Simulation summary

We ran r2SCAN on HSE06 geometries on a complex of a missing nitrogen atom and a silicon dopant on a boron site in h-boron nitride (at the measured lattice, charge +1, spin 1/2, about C2 symmetry, nucleus: B with 3 N at 1.42 to 1.45 Å, 2.48 Å from the atom with the most spin, mean of 2 alike) and found that its C_Q(¹¹B) is 3.85 MHz and its net unpaired spin inside the atomic Voronoi polyhedron is 0.005 electrons.